Q: What does LAK ΔSCF on r²SCAN geometries give for the O atom (of those within 4 Å) whose 1s level changes most at an O vacancy (charge 0) in In-Ga-Zn oxide (amorphous, 2:1:1 metal atomic ratio) (remark: not checked against measurements; a learned potential made the glass; some sites may ionize in a larger cell; some sites include a lasting rearrangement of the glass)?
A: The O 1s core-level binding energy shift relative to the O average in the defect-free film, averaged over the 4 sites bonded to 2 In and 1 Zn is -0.50 eV.

Task: estimate the RPBE//rev-vdW-DF2 result for adsorbed RuCl4 on Ru(0001) (remark: the same calculation in rev-vdW-DF2 missed its lab check).
Answer: E_ads (negative if bound) -3.91 eV and formation energy, ΔE_form, using solid Ru, HCl gas and H2 gas as references -2.18 eV

Task: estimate the r²SCAN ΔSCF on r²SCAN+rVV10 geometries result for a C atom (bonded to N and 2 C; one of 2 alike) of intact adsorbed benzotriazole on Mo(110)-(2×1) with 0.5 ML of O in threefold hollow sites (surface coverage 0.89 nm⁻²) (remark: not checked against measurements).
Answer: core-level C 1s binding-energy shift (relative to C bonded to N and 2 C in gaseous benzotriazole, 1.38, 1.40 and 1.41 Å from its heavy neighbours, after adding the adsorbate-free surface's work function) -0.43 eV, initial-state part of the C 1s shift (relative to C bonded to N and 2 C in gaseous benzotriazole, 1.38, 1.40 and 1.41 Å from its heavy neighbours, after adding the adsorbate-free surface's work function) 2.03 eV and final-state (screening) part of the C 1s shift (relative to C bonded to N and 2 C in gaseous benzotriazole, 1.38, 1.40 and 1.41 Å from its heavy neighbours, after adding the adsorbate-free surface's work function) -2.46 eV

Task: estimate the optB88-vdW//rev-vdW-DF2 result for CH3CH(CH2)CH3 adlayer on Al-terminated RuAl(100) (slab area 1.07 × 10⁻¹⁴ cm² per cell) (remark: not checked against measurements; at best metastable in rev-vdW-DF2; a forced packing, past saturation).
Answer: average formation energy per adsorbed species at 7.4 per square nanometre, relative to CH4 and H2 in the gas phase 3.78 eV